First-principles data

PET-OMat-S (machine-learned potential) predicts that NiPd3Pt4Sn4 in Cm (remark: doubtful: a label or description may not fit the structure that was computed) has an enthalpy of mixing ΔH_mix from the P21/m end members PdPtSn and NiPtSn of 14.70 meV atom⁻¹.
DFT (LDA) predicts that NiPdPt2Sn2 in Pm (remark: doubtful: it includes the strain energy of another functional's geometry) has an enthalpy of mixing ΔH_mix from the P21/m end members PdPtSn and NiPtSn of 37.93 meV atom⁻¹.